Computed values

When Cu2Co3Ru [Pmmm, No. 47] is calculated with MS2 (remark: doubtful: it includes the strain energy of another functional's geometry), the enthalpy of formation is 0.2 eV per atom.